tetragonal LaTiGe (No. 129), neutral Ti vacancy defect, Ti-rich by r2SCAN => formation enthalpy 2.02 eV
orthorhombic Ta3W (No. 71), neutral W vacancy defect, W-rich by r2SCAN => formation enthalpy 3.30 eV
hexagonal CaRh3B2 (No. 191), neutral Ca vacancy defect, Ca-rich by r2SCAN => formation enthalpy 1.83 eV
murchisite (Cr5S6), neutral S vacancy defect, S-rich by r2SCAN => formation enthalpy 2.67 eV
orthorhombic InOF (No. 70), neutral F vacancy defect, F-rich by r2SCAN => formation enthalpy 4.11 eV
tetragonal GdGa6 (No. 125), neutral Gd vacancy defect, Gd-rich by r2SCAN => formation enthalpy 3.37 eV
monoclinic SiS2 (No. 14), neutral S vacancy defect, site 4e at 0.25 0.14 0.49, S-rich by r2SCAN+rVV10 => formation enthalpy 2.30 eV
cubic Mg3NF3 (No. 221), neutral N vacancy defect, N-rich by r2SCAN => formation enthalpy 6.38 eV
hexagonal ScFe6Sn6 (No. 191), neutral Fe vacancy defect, Fe-rich by r2SCAN => formation enthalpy 0.63 eV
monoclinic MgFeF4 (No. 15), neutral Fe vacancy defect, Fe-rich by r2SCAN+U => formation enthalpy 3.18 eV
orthorhombic MgCd2Se2S (No. 36), neutral S vacancy defect, S-rich by r2SCAN+rVV10 => formation enthalpy 3.54 eV
tetragonal Ca2AuZn7 (No. 115), neutral Ca vacancy defect, Ca-rich by r2SCAN => formation enthalpy 3.04 eV
cubic Co2TaAl (No. 225), neutral Co vacancy defect, Co-rich by r2SCAN => formation enthalpy 1.83 eV
monoclinic Zn2Ti3O8 (No. 12), neutral Ti vacancy defect, site 4h at 0 0.27 0.5, Ti-rich by r2SCAN => formation enthalpy 12.25 eV
tetragonal CaNi2P2 (No. 139), neutral Ni vacancy defect, Ni-rich by r2SCAN => formation enthalpy 0.90 eV
tetragonal Ca2AuZn4Si3 (No. 115), neutral Ca vacancy defect, Ca-rich by r2SCAN => formation enthalpy 3.09 eV